DFT results

Crystal	System	Method	Remark	Calculated mean energy of the second-lowest Sn p level in the gap (above the valence band edge) [eV]	Calculated bottom of the second-lowest Sn p level in the gap (above the valence band edge) [eV]	Calculated top of the second-lowest Sn p level in the gap (above the valence band edge) [eV]	Filling of the second-lowest Sn p level in the gap [%]	Share on Sn of the second-lowest Sn p level in the gap [%]
4H-SiC (P63mc) at a substitutional Sn doping level of 7.6×10²⁰/cm³ (1.56% of C lattice sites)	neutral dopants periodically arranged on hexagonal sites (4 Si neighbors, symmetry 3m), undoped lattice constants from r2SCAN, SOC omitted	HSE06 on r2SCAN geometries	not checked against measurements; another form is close in energy, and other methods may prefer it	1.07	1.02	1.14	100	32